First-principles data

formula  symmetry  functional  calculated electronic band gap [eV]
antiperovskite SnCa3O  -  HSE  0.44
KAuSe2O8  P-1  LDA  1.96